{"formula": "MgCd₂Se₂S", "sg": "No. 36", "xc": "r2SCAN+rVV10", "atomic volume [Å³ per atom]": 26.3}
{"formula": "RhGeTe", "sg": "No. 61", "xc": "r²SCAN", "net spin moment [μB per atom]": 0.00}
{"formula": "AgRhTe₄(100) surface", "sg": "No. 10", "xc": "r2SCAN+rVV10", "E_vac − E_F [eV]": 5.21}
{"formula": "pyrochlore Mn₂In₂O₇", "xc": "HSE", "atomic volume [Å³ per atom]": 10.3}
{"formula": "Mn₅Ga₂Si", "sg": "No. 12", "xc": "r²SCAN", "compression modulus [GPa]": 128}
{"formula": "Cs₃SnTe₃", "sg": "No. 15", "xc": "r2SCAN+rVV10", "net spin moment [μB per atom]": 0.00}
{"formula": "BaCaZnP₂", "sg": "No. 36", "xc": "r2SCAN+rVV10", "atomic volume [Å³ per atom]": 24.5}
{"formula": "BaCa₂(AsO₄)₂", "sg": "No. 148", "xc": "r²SCAN", "formation energy [eV per atom]": -2.49}